With r2SCAN meta-GGA, we obtain for Cu2RhGeSe4(001) surface (space group I-42m) a r²SCAN ΔE_ads(H) of -0.24 eV.
With r2SCAN meta-GGA, we obtain for the (10-10) face of nickeline (nickel arsenide) (space group P63/mmc) (slab: large) a r²SCAN ΔE_ads(H) of 0.00 eV, a r²SCAN adsorption energy of CH3 of 0.82 eV and a difference in adsorption energy (H minus CH3) at the r2SCAN level of -0.82 eV.
With r2SCAN meta-GGA, we obtain for the (021) surface of NaNb2O5 (space group Cmcm) (slab: large) a r²SCAN ΔE_ads(H) of -0.38 eV.
Calculations on MnFe7Co3Al(001) surface (space group Pmm2) (slab: large) with r2SCAN meta-GGA yield a r²SCAN ΔE_ads(H) of 0.03 eV, a r²SCAN ΔE_ads(N) of -1.24 eV and a r²SCAN adsorption energy difference ΔE_H* − ΔE_N* of 1.27 eV.
With r2SCAN meta-GGA, we obtain for CaNi2Si2(103) surface (space group I4/mmm) (slab: large) a r²SCAN ΔE_ads(H) of -0.42 eV, a r²SCAN ΔE_ads(N) of -0.56 eV and a r²SCAN adsorption energy difference ΔE_H* − ΔE_N* of 0.14 eV.
With r2SCAN meta-GGA, we obtain for CoRhGe2(011) surface (space group P21/m) (slab: large) a r²SCAN ΔE_ads(H) of -0.31 eV, a r²SCAN ΔE_ads(S) of -1.02 eV and a r²SCAN adsorption energy difference ΔE_H* − ΔE_S* of 0.71 eV.
Calculations on Ti2Ge3Si (space group C2221) with r2SCAN meta-GGA yield a r²SCAN ΔE_ads(H) of -0.26 eV and a r²SCAN ΔE_ads(Cl) of -1.98 eV.
Calculations on Cu5O(001) surface (space group I4/mmm) (slab: large) with r2SCAN meta-GGA yield a r²SCAN ΔE_ads(H) of -0.57 eV, a r²SCAN ΔE_ads(O) of 2.07 eV and a r²SCAN adsorption energy difference ΔE_H* − ΔE_O* of -2.64 eV.
Calculations on Zr8C5O4(001) surface (space group P21/m) (slab: large) with r2SCAN meta-GGA yield a r²SCAN ΔE_ads(H) of 0.54 eV.
Calculations on Ni2Pd6CuAu3Al6(001) surface (space group Cm) (slab: large) with r2SCAN meta-GGA yield a r²SCAN ΔE_ads(H) of -0.02 eV, a r²SCAN ΔE_ads(O) of 1.89 eV and a r²SCAN adsorption energy difference ΔE_H* − ΔE_O* of -1.91 eV.
Calculations on Ti3Sn2N2(0001) surface (space group R-3m) (slab: large) with r2SCAN meta-GGA (remark: relaxed again to a c axis 9% longer than its try's) yield a r²SCAN ΔE_ads(H) of 0.37 eV.
Calculations on CoNiSi4(101) surface (space group P4/mmm) (slab: large) with r2SCAN meta-GGA yield a r²SCAN ΔE_ads(H) of -0.33 eV, a r²SCAN ΔE_ads(S) of -0.76 eV and a r²SCAN adsorption energy difference ΔE_H* − ΔE_S* of 0.43 eV.
Calculations on Zr6Ge2Si9P(001) surface (space group P-1) with r2SCAN meta-GGA yield a r²SCAN ΔE_ads(H) of 0.16 eV, a r²SCAN ΔE_ads(S) of -1.10 eV and a r²SCAN adsorption energy difference ΔE_H* − ΔE_S* of 1.26 eV.
Calculations on the (0001) surface of Fe5Si3 (space group P63/mcm) with r2SCAN meta-GGA yield a r²SCAN ΔE_ads(H) of -0.53 eV, a r²SCAN ΔE_ads(N) of -0.25 eV and a r²SCAN adsorption energy difference ΔE_H* − ΔE_N* of -0.28 eV.
Calculations on ZrGa2 (space group Imma) (slab: large) with r2SCAN meta-GGA yield a r²SCAN ΔE_ads(H) of -0.14 eV, a r²SCAN ΔE_ads(N) of -0.87 eV and a r²SCAN adsorption energy difference ΔE_H* − ΔE_N* of 0.73 eV.
With r2SCAN meta-GGA, we obtain for Li2YAu4(110) surface (space group I4/mmm) (slab: large) a r²SCAN ΔE_ads(H) of -0.06 eV, a r²SCAN ΔE_ads(S) of -1.90 eV and a r²SCAN adsorption energy difference ΔE_H* − ΔE_S* of 1.84 eV.